Simulation summary

At the GGA-PBEsol level, Mg3S2Se (P3m1) (remark: doubtful: it includes the strain energy of another functional's geometry) shows an E_form of -1.34 eV/atom. At the PBE+U level, RbCrPbO4 (Pnma) shows an E_form of -1.83 eV/atom. At the GGA-PBEsol level, a 2D sheet of MoSeTe shows an E_form of -0.37 eV/atom. At the GGA-PBEsol level, TiW2S3Se3 (P3m1) (remark: doubtful: it includes the strain energy of another functional's geometry) shows an E_form of -0.74 eV/atom. At the PET-MAD-S 1.6 (machine-learned potential) level, Zn4S3Te (P3m1) shows an E_form of -0.85 eV/atom. According to GGA-PBEsol, GePb4C4Sn (Imm2) has an E_form of 1.17 eV/atom. According to LDA, Ru2GeSi (Fm-3m) has an E_form of -0.46 eV/atom. At the PET-OMat-S (machine-learned potential) level, Al2CuNi2Pt (P4mm) shows an E_form of -0.44 eV/atom. According to r²SCAN+D3(BJ), Ca3Cu2O4Cl2 (I4/mmm) has an E_form of -2.28 eV/atom. According to GGA-PBEsol, AuSbS2 (R3m) has an E_form of 0.05 eV/atom. According to PET-OMAD-S (machine-learned potential), ZnAu3 (Pm-3m) has an E_form of -0.15 eV/atom. At the PET-OMat-S (machine-learned potential) level, Ga8Pb3 (Immm) shows an E_form of 0.03 eV/atom. At the LDA level, PbZr3Ba4O12 (Im-3m) shows an E_form of -3.29 eV/atom. At the GGA-PBE level, Ge2ZrTiO6 (Amm2) shows an E_form of -2.28 eV/atom. At the PW91 level, ZrV9 (P-6m2) (remark: doubtful: it includes the strain energy of another functional's geometry) shows an E_form of 0.34 eV/atom. According to GGA-PBE, Zr3HfSi4 (Pmma) (remark: doubtful: it includes the strain energy of another functional's geometry) has an E_form of -0.53 eV/atom. At the SevenNet-l3i5 (machine-learned potential) level, Ga4InYN6 (Cm) shows an E_form of -0.56 eV/atom. At the MACE-MPA-0 (machine-learned potential) level, GeCO4 (Cc) shows an E_form of -1.34 eV/atom. According to MACE-MPA-0 (machine-learned potential), MoW3C4 (Imm2) has an E_form of -0.11 eV/atom. At the MS2 level, Cd3Cs2N2Se (P6/mmm) (remark: doubtful: it includes the strain energy of another functional's geometry) shows an E_form of 0.22 eV/atom. According to GGA-PBEsol, TiZrN2 (P3m1) has an E_form of -1.98 eV/atom. According to LDA, Al2In3As5 (Imm2) (remark: doubtful: it includes the strain energy of another functional's geometry) has an E_form of -0.30 eV/atom. At the r²SCAN+D3(BJ) level, AlGa3N4 (Cm) (remark: doubtful: it includes the strain energy of another functional's geometry) shows an E_form of -0.89 eV/atom. At the revPBE level, MoTiLi2O6 (P4/mmm) (remark: doubtful: it includes the strain energy of another functional's geometry) shows an E_form of -2.15 eV/atom. At the GGA-PBEsol level, Ba2HfPbO6 (P4/mmm) (remark: doubtful: it includes the strain energy of another functional's geometry) shows an E_form of -2.65 eV/atom. At the PET-MAD-S 1.6 (machine-learned potential) level, Ga5In3P8 (P3m1) shows an E_form of -0.42 eV/atom. At the SCAN level, MoW (Ama2) shows an E_form of 0.10 eV/atom. According to LDA, PbGe2SiTe5 (Cm) (remark: doubtful: it includes the strain energy of another functional's geometry) has an E_form of 0.06 eV/atom. According to PBE+U, Ir2EuP2 (P3_221) has an E_form of -0.93 eV/atom. According to GGA-PBE, cubic Cu2Se (Fm-3m) (remark: doubtful: it includes the strain energy of another functional's geometry) has an E_form of 0.07 eV/atom. Experiment gives it a formation enthalpy of -55 kJ/mol (α cubic). According to GGA-PBEsol, HgInO (Cmme) has an E_form of -0.17 eV/atom. According to PET-OMat-S (machine-learned potential), Pb2Th (P4/nmm) has an E_form of -0.16 eV/atom.